First-principles data

ScSbSe [P4/nmm], +4.5% uniaxial strain along [001], other dimensions held
functional: DFT (PBEsol)
calculated energy band gap: 0.00 eV

CuV2O6 [P-1, No. 2]
functional: M05
calculated energy band gap: 3.90 eV

Mg3ZnO4 [Cmmm, No. 65], ε_biax = +3.6% in the (001) plane
functional: HSE06 hybrid DFT
calculated energy band gap: 4.64 eV

InGa2Al3As6 [P3m1], +4.5% biaxial strain in the (0001) plane
functional: HSE06 hybrid DFT
calculated energy band gap: 0.80 eV

YTaN2 [R-3m, No. 166]
functional: HSE12s+SOC
calculated energy band gap: 0.00 eV

antiperovskite Co3MgC
functional: DFT (PBEsol)
calculated energy band gap: 0.00 eV

Hg3Zn4S7 [I-4m2, No. 119]
functional: HSE06 hybrid DFT
calculated energy band gap: 1.75 eV

Na2NiZnO4 [P2/m, No. 10], uniaxial [100] strain of -1.2%
functional: HISS
remark: doubtful
calculated energy band gap: 1.86 eV

CsSnF2Br [Cm, No. 8], uniaxial [010] strain of -1.5%
functional: DD-PBE0
calculated energy band gap: 5.05 eV

CsRbSe [F-43m]
functional: RS-DDH
calculated energy band gap: 3.49 eV

Ca3Al2As4 [C2/c, No. 15], ε_biax = -1.2% in the (010) plane
functional: DFT-LDA
calculated energy band gap: 0.95 eV

MgAl3O [Pm-3m, No. 221]
functional: HSE06 hybrid DFT
calculated energy band gap: 0.00 eV

CdZn4STe4 [I-4, No. 82]
functional: HSE06 hybrid DFT
calculated energy band gap: 2.03 eV

InGa3PAs3 [Amm2]
functional: TPSSh
calculated energy band gap: 0.76 eV

V3Ru [Immm, No. 71]
functional: HSE06 hybrid DFT
calculated energy band gap: 0.00 eV

ZnTe [P6422], -0.8% uniaxial strain along [1-100]
functional: evGW0@r²SCAN
calculated energy band gap: 1.50 eV
expt.: unstrained ZnTe (F-43m): band gap 2.26 eV (298 K)

LiGaSn [Fmmm, No. 69]
functional: HSE06 hybrid DFT
calculated energy band gap: 0.00 eV

SrCuPtGa2 [I-4m2, No. 119]
functional: HSE06 hybrid DFT
calculated energy band gap: 0.00 eV

TaNbRu4Pt2 [I4/mmm, No. 139]
functional: r2SCAN meta-GGA
calculated energy band gap: 0.00 eV

Sb2O2S [C2/c]
functional: HSE06 hybrid DFT
calculated energy band gap: 1.58 eV

CsNaPH [P3m1], at 3 GPa
functional: HSE06 hybrid DFT
calculated energy band gap: 2.26 eV

Ag2PtF6 [R-3, No. 148], [1-100], [0001] shear strain component = +0.75%
functional: HSE06 hybrid DFT
remark: doubtful: it relaxed to a cell whose proportions differ from the given one's by over 8%
calculated energy band gap: 4.37 eV

Mn4Rh4Bi3Sb [P-43m, No. 215]
functional: DFT (PBEsol)
calculated energy band gap: 0.00 eV

GaAl3N3As [Cm], at 8 GPa
functional: r2SCAN meta-GGA
calculated energy band gap: 0.00 eV